Calculated properties

Q: What does r²SCAN on HSE06 geometries give for the Pt_{Si} defect in α-quartz silicon dioxide (charge +1, spin 1/2, about C2 symmetry, nucleus: Pt with 4 O at 1.83 to 1.89 Å, part of the defect and with the most spin) (remark: transition-metal guests' couplings missed their lab check; the ground state is unsure; the orbital term is left out, and may be large; in a test radical the isotropic part was over 25% off the all-electron value)?
A: The axial component (A∥ − A_iso)/2 of the ¹⁹⁵Pt hyperfine tensor is -58.7 MHz.

Task: estimate the ωB97X-D3(BJ) result for gaseous MgH(OEt)⁺ (doublet, cation of: ethoxohydridomagnesium).
Answer: Hirshfeld charge on Mg 0.82 e, Hirshfeld charge on the terminal H atom bonded to the central Mg -0.17 e, Hirshfeld partial charge of the ethoxo group 0.35 e, Mg Hirshfeld spin population 0.02, Hirshfeld spin population on the terminal H atom bonded to the central Mg 0.00 and Hirshfeld spin population on the ethoxy ligand 0.98

Q: What does r²SCAN on HSE06 geometries give for the Hf_{i} defect in monoclinic hafnium dioxide (charge -1, spin 1/2, about C1 symmetry, nucleus: Hf with 7 O at 2.03 to 2.27 Å, 5.09 Å from the atom with the most spin) (remark: hardly checked against measurements for such a metal; the orbital term is left out, and may be large; the isotropic part lacks core polarization)?
A: The isotropic component of the ¹⁷⁷Hf hyperfine tensor is 9.64 MHz and the dipolar ¹⁷⁷Hf hyperfine coupling constant T (A∥ = a_iso + 2T) is -0.32 MHz.

Task: estimate the optB88-vdW//rev-vdW-DF2 result for H2 adsorbed on the (0001) face of ruthenium already covered with 1.3 cyclopentadienyl ligands per square nanometer (1.59 nm² of surface per periodic cell) (remark: the same calculation in rev-vdW-DF2 missed its lab check on clean surfaces).
Answer: adsorption energy (negative values indicate binding) -0.40 eV